First-principles data

Within r²SCAN, Ni9AlSn2 (P4/mmm) is found to have a ΔEf of -0.2 eV/atom.
Al2 Au10 Ca1 (Fmmm) was studied in r²SCAN, where its average partial charge on calcium by Bader partitioning equals 1.52 e, its average partial charge on gold by Bader partitioning equals -0.57 e and its average partial charge on aluminum by Bader partitioning equals 2.08 e.
Al2 Ir1 Ta1 (P4/mmm) was studied in r²SCAN, where its reflectance at 450 nm equals 54 %, its reflectance at 550 nm equals 54 %, its reflectance at 633 nm equals 56 % and its reflectance at 650 nm equals 55 %.
Rh7 Si6 Y4 (Im3̄m) was studied in r²SCAN, where its absorption cross section per unit volume of a small sphere in water from 400 to 700 nm equals 13 μm²/μm³ and its absorption cross section per unit volume of a small sphere in water from 700 to 1350 nm equals 4.9 μm²/μm³.
Within r²SCAN, Au1 Ga5 Y1 (P4/mmm) is found to have a N(EF) of 0.32 per eV per atom.
Co5 Ga1 Mg2 Si2 (P4/mbm) was studied in r²SCAN, where its Co 3d partial density of states at the Fermi level per eV per Co atom equals 0.41, its Ga 4s partial density of states at the Fermi level per eV per Ga atom equals 0.005, its Ga 4p partial density of states at the Fermi level per eV per Ga atom equals 0.15 and its Si 3p partial density of states at the Fermi level per eV per Si atom equals 0.10.
Al3BN4 (Cm) was studied in r²SCAN, where its Al 3p orbital occupancy per atom equals 0.8, its centre of gravity of the occupied Al 3p states with respect to the top of the valence band equals -3.34 eV, its B 2p orbital occupancy per atom equals 1.3, its centre of gravity of the occupied B 2p states with respect to the top of the valence band equals -3.86 eV, its N 2p orbital occupancy per atom equals 4.5 and its centre of gravity of the occupied N 2p states with respect to the top of the valence band equals -2.78 eV.
BaAgF4 (I4/mcm) was studied in r²SCAN, where its G equals 17.4 GPa, its Young's modulus equals 47.3 GPa, its Poisson's ratio equals 0.36, its ρ_calc equals 5.03 g/cm^3, its bulk modulus B equals 54.9 GPa and its elastic anisotropy index Aᵁ equals 0.28.
Within r2SCAN+U, Cd1 Cl8 Na2 U1 (P2/m) is found to have an electron effective mass at 2° from [101] of 14 m₀ and an electron m* (∥ b) of 21 m₀.
B3 Ba4 K1 O9 (Ama2) was studied in r²SCAN, where its electron effective mass m* equals 0.59 m₀.
Within r2SCAN+U, Cr(SO4)F (C2/c) is found to have a K/μ of 1.40, a vl of 6.45 km/s, a transverse sound velocity of 3.90 km/s, a vm of 4.31 km/s, a Debye temp. of 570 K and a minimum lattice contribution to the thermal conductivity of 1.6 W/m-K.
Co1 Cr1 Ni2 (Pmmn) was studied in r²SCAN, where its magnetic moment equals 0.0 μB/atom.
LiTlSnTe2 (C2/m) was studied in r2SCAN+rVV10 shifted to the HSE06 gap, where its refractive index extrapolated to infinite wavelength equals 3.39, its electronic contribution to the dielectric constant equals 11.5, its RI at 589 nm equals 4.25, its long-wavelength refractive-index anisotropy equals 0.316, its double refraction for 589 nm light equals 0.985 and its threshold energy for direct absorption of 1 per micrometer equals 1.35 eV.
LaRh3P (I4mm) was studied in r²SCAN, where its average interband ε₂ between 800 and 2500 nm equals 35.
Ac1 I6 K1 Li2 (R3) was studied in r2SCAN+rVV10, where its ΔEf equals -1.6 eV/atom.
Co1 Ru2 V3 (P4/mmm) was studied in r²SCAN, where its minimum V–Co interatomic distance equals 2.51 angstrom and its minimum V–Ru interatomic distance equals 2.59 angstrom.